First-principles data

Ba3Mg2CdO6 [C2, no. 5] | vdW-DF-cx (remark: doubtful: it includes the strain energy of another functional's geometry) | mixing enthalpy with respect to P3121 BaMgO2 and P3121 BaCdO2 -0.481 meV atom⁻¹